DFT results

Mg3W3Si4O10S6F2 (Cm) by r2SCAN meta-GGA -> ε_elec from r2SCAN 5.31
TiSi39C40 (Pm) by r2SCAN meta-GGA -> ε_elec from r2SCAN 6.86
ZnAl3ZrN5 (zinc aluminum zirconium nitride) (R3m) by r2SCAN meta-GGA -> ε_elec from r2SCAN 5.72
CaSO4 (I41/amd) by r2SCAN meta-GGA -> ε_elec from r2SCAN 2.63; vs measured: CaSO4 (anhydrite, Cmcm): electronic permittivity 2.5 (polycrystal, at optical frequencies)
MgHg2Se3 (magnesium mercury selenide) (Cmc21) by r2SCAN meta-GGA -> ε_elec from r2SCAN 7.67
InGaF6 (indium gallium fluoride) (R-3) by r2SCAN meta-GGA -> ε_elec from r2SCAN 2.24
AgBr (silver bromide) (P4/nmm) by r2SCAN meta-GGA -> ε_elec from r2SCAN 5.05; vs measured: AgBr (Fm-3m): electronic permittivity 4.6
GaSiSe (R-3m) by r2SCAN meta-GGA -> ε_elec from r2SCAN 8.00
HgCd(CO3)2 (R-3) by r2SCAN meta-GGA -> ε_elec from r2SCAN 3.50
BiScO4 (bismuth scandium oxide) (Cmmm) by r2SCAN meta-GGA -> ε_elec from r2SCAN 5.39
KTa(BO3)2 (R-3) by r2SCAN meta-GGA -> ε_elec from r2SCAN 3.17
Sr4V2O4(Se2O5)(SeO3)4 (Fdd2) by r2SCAN meta-GGA -> ε_elec from r2SCAN 3.38
Cd7ZnTe8 (cadmium zinc telluride) (F-43m) by r2SCAN meta-GGA -> ε_elec from r2SCAN 7.56
Li3Ta3OS2F12 (P4/n) by r2SCAN meta-GGA -> ε_elec from r2SCAN 2.66
K2LiSi4As5Te2 (Cmc21) by r2SCAN meta-GGA -> ε_elec from r2SCAN 7.35
CuBS2 (Pmc21) by r2SCAN meta-GGA -> ε_elec from r2SCAN 7.55